Calculated properties

formula & symmetry & system & theory & remark & result \\
\hline
Cd3Hg3S2Te4 & Pm & neutral Cd vacancy (next to 4 Te), 24-atom cell, from the pure elements & HSE06 hybrid DFT & doubtful: it includes the strain energy of another functional's geometry & formation energy 2.9 eV \\
orthorhombic Ti3Pt3GeSi2 & Imm2, orthorhombic & Ta at the Ti position (Ta(Ti)) (site 1 of 2), 1 in 12 & GGA-PBEsol & - & theoretical widest gap near the Fermi level 0.881 eV; theoretical gap between filled and empty levels 0.000 eV \\